1. Te2Se (space group R3m), sheet, 2 layers: rVV10 mean electron mass 0.08 electron masses
2. Al1 Fe1 Hf1 Rh1 (space group #216), (110) surface, film thickness 4.3 Å: DFT-r2SCAN density of states within about 0.2 eV of the Fermi level 0.691 states/eV per atom, spin polarisation near the Fermi level -45.66 %, largest spin moment on one atom 2.262 μB
3. Sc6WO12 (space group R-3), Na substituting for Sc, 8.33% Na: DFT-PBEsol net spin moment of the cell 2 μB, largest spin moment on one atom 0.373 μB
4. B1 Cr1 O4 (space group #82): r2SCAN+rVV10 net moment 0.17 μB per atom
5. Nb3As2P (space group Imm2), neutral P-on-As antisite (site 2 of 3), 36-atom cell: r2SCAN+SOC density of states within about 0.4 eV of the Fermi level 0.244 states/eV per atom
6. Bi4 Ir4 S1 Te3 (space group #146): DFT-HSE06 energy of formation -0.38 eV per atom
7. Cr1 Ta12 (space group #166), (10-11) surface, film thickness 9.2 Å: DFT-r2SCAN mean distance to the nearest neighbour 2.676 Å, distance between the film's outermost nuclei 8.353 Å, shortest distance between two atoms 2.508 Å
8. In1 Ir4 Tl1 U4 (space group #83): DFT-r2SCAN net moment 0.78 μB per atom
9. Ni6 Ta1 V2 Zn3 (space group #65): DFT-HSE06 energy of formation -0.20 eV per atom
10. ScHf3Te8 (space group C2/m): HISS theoretical band gap 0.00 eV
11. Ba2 Cl6 Sr1 (space group #71): PET-OMat-S (machine-learned potential) energy of formation -2.72 eV per atom
12. wurtzstannite CZTS, vanadium atom occupying a Sn lattice site, 1-in-4 replacement: r2SCAN+D3(BJ)-ATM net spin moment of the cell 1 μB, largest spin moment on one atom 1.201 μB
13. Au2 Pd9 Pt1 (space group #123), Vac_Au (q = 0) defect, supercell of 24 atoms: HISS density of states within about 0.4 eV of the Fermi level 0.930 states/eV per atom
14. As2 Cu1 Lu1 (space group #129), (100) surface, film thickness 5.7 Å: DFT-r2SCAN surface energy 1.34 J/m²
15. Zr2MnRh (space group P4/mmm), (110) surface, 6.8 Å film: DFT-HSE06 net moment 0.49 μB per atom
16. Al3 In1 P2 Sb2 (space group #160), (11-20) surface, film thickness 6.3 Å: PBEsol+D3 ionization potential 4.99 eV
17. Bi2 Cs5 Cu1 (space group #166), (11-20) surface, film thickness 9.7 Å: HISS+SOC (remark: doubtful) ionization potential 2.00 eV
18. As2 Ir1 La1 (space group #166), (11-20) surface, film thickness 4.1 Å: DFT-PBEsol density of states within about 0.2 eV of the Fermi level 0.810 states/eV per atom
19. Co3Cu2Al2 (space group R3m): N12 density of states within about 0.2 eV of the Fermi level 0.856 states/eV per atom, spin polarisation near the Fermi level -53.27 %, largest spin moment on one atom 1.613 μB
20. SrCaAuN (space group Cmcm): PET-OMAD-S+D3(BJ) (machine-learned potential) lowest optical phonon at the zone centre (negative if imaginary) 53.66 cm⁻¹
21. Bi2 Eu3 F4 S4 (space group #139), free-standing 2D crystal, 1L: r2SCAN+D3(BJ) energy of formation -2.52 eV per atom
22. Co1 Ti2 (space group #139), (110) surface, film thickness 10.4 Å: DFT-r2SCAN net moment 0.21 μB per atom
23. Ga2AlBAs4 (space group R3m), (11-20) surface, 9.6 Å film: DFT (LDA) electron affinity 4.41 eV
24. L10 AuCu (space group P4/mmm), Mo substituting for Cu, 1 in 16: DFT-r2SCAN density of states within about 0.4 eV of the Fermi level 0.372 states/eV per atom
25. monoclinic hafnium oxide (space group #14): DFT-HSE06 theoretical band gap 5.72 eV [lab value: band gap 5.8 eV (monoclinic)]
26. InAlI4 (space group P21/m): rVV10 theoretical widest gap near the Fermi level 2.595 eV, theoretical gap between filled and empty levels 2.595 eV
27. Cu1 In1 (space group #123): SevenNet-0 (machine-learned potential) (remark: doubtful: it relaxed to a cell whose proportions differ from the given one's by over 8%) volume 17.7 Å³ per atom
28. Co1 Ir1 O6 Sr1 (space group #149): SG4 lowest optical phonon at the zone centre (negative if imaginary) 110.3 cm⁻¹
29. Cu1 Ga1 Se4 Si1 (space group #82), Cd_Ga defect, 1-in-5 replacement: r2SCAN+SOC substitution energy 0.83 eV
30. paraelectric barium aluminate, Zn_Al defect, 1-in-12 replacement: r2SCAN+rVV10 net spin moment of the cell 1 μB, largest spin moment on one atom 0.157 μB
31. Hf2 Si1 Zn1 (space group #2), Pb_Si defect, 1-in-8 replacement: BEEF-vdW density of states within about 0.4 eV of the Fermi level 0.569 states/eV per atom
32. K2Na2SeTe (space group P4mm): mBEEF volume 31.8 Å³ per atom